Computed values

A sheet of GeC in P2/m (2 layers) was studied in LDA, where its computed energy band gap equals 0.00 eV.
Within r²SCAN+SOC, a (001)-oriented As2 Nb1 Rh1 surface in Pnma (12.7 Å film) is found to have a computed energy band gap of 0.00 eV.